crystal & symmetry & system & functional & remark & result \\
\hline
Ba$_{3}$SrMg$_{8}$ & P3m1 & K incorporated on the Ba sublattice (next to 3 Ba, 12 Mg and 1 Sr), substitution level 1/9 & PBEsol & - & density of states within about 0.4 eV of the Fermi energy 0.800 states/eV per atom \\
GdNi7O12 & Im-3 & - & r²SCAN & - & density of states within about 0.4 eV of the Fermi energy 0.342 states/eV per atom; DOS spin polarization near E$_{F}$ -11.47 %; maximum local spin moment 6.753 μ_B \\
Bi4As3 & R-3m & neutral Bi vacancy (6-fold site), 28-atom cell & r2SCAN+D4+SOC & - & density of states within about 0.4 eV of the Fermi energy 0.438 states/eV per atom \\
Ta$_{2}$GaC MAX phase & - & Na incorporated on the Ta sublattice, substitution level 1/16 & HSE06 & - & density of states within about 0.4 eV of the Fermi energy 0.261 states/eV per atom \\
Cr2B & I4/mcm & Mn substituting for Cr, 1 in 16 & MS-B86bl & - & density of states within about 0.4 eV of the Fermi energy 0.767 states/eV per atom \\
Ti$_{2}$NbMn$_{3}$ & P4/mmm & - & revTPSS & - & density of states within about 0.4 eV of the Fermi energy 1.011 states/eV per atom \\
Hf$_{2}$PdCu$_{2}$ & P4/mbm & Cd incorporated on the Pd sublattice, substitution level 1/6 & OFR2 & - & density of states within about 0.4 eV of the Fermi energy 0.763 states/eV per atom \\
CaRh$_{2}$GeP & I4mm & In incorporated on the Ge sublattice, 20% In doping & mBEEF & - & density of states within about 0.4 eV of the Fermi energy 0.425 states/eV per atom \\
Ti2GaGe3 & Amm2 & neutral Ga vacancy, 54-atom cell & r2SCAN+SOC & - & density of states within about 0.4 eV of the Fermi energy 0.376 states/eV per atom \\
Sc$_{2}$Zn$_{2}$Sn & P4/mbm & - & r2SCAN+SOC & - & density of states within about 0.4 eV of the Fermi energy 0.454 states/eV per atom \\
NbRu$_{3}$Si$_{2}$ & P4/mmm & neutral Ru antisite on the Si site, calculated in a cell of 24 atoms & PBEsol & doubtful & density of states within about 0.4 eV of the Fermi energy 0.614 states/eV per atom \\
Ga$_{24}$Al$_{8}$AsN$_{27}$P$_{4}$ & P3m1 & - & PBEsol & - & density of states within about 0.4 eV of the Fermi energy 0.046 states/eV per atom \\
Fe$_{3}$Co$_{2}$Pt$_{3}$Ni$_{4}$ & Pmm2 & Ga incorporated on the Ni sublattice (next to 4 Fe, 2 Ni and 6 Pt), substitution level 1/16 & r²SCAN & - & density of states within about 0.4 eV of the Fermi energy 0.505 states/eV per atom; DOS spin polarization near E$_{F}$ -42.80 %; cell spin magnetic moment 67.07 μ_B; maximum local spin moment 3.372 μ_B \\
Ba2TaNbO6 & Fm-3m & Fe substituting for Ta, 1 in 4 & PBEsol & doubtful & density of states within about 0.4 eV of the Fermi energy 0.259 states/eV per atom; cell spin magnetic moment 2.498 μ_B \\
NbRh$_{7}$ & Fm$\bar{3}$m & neutral Nb vacancy, calculated in a cell of 32 atoms & r2SCAN+rVV10+SOC & - & density of states within about 0.4 eV of the Fermi energy 0.995 states/eV per atom \\
Ti2Co2Cu & P4/mbm & - & vdW-DF2 & - & density of states within about 0.4 eV of the Fermi energy 0.798 states/eV per atom \\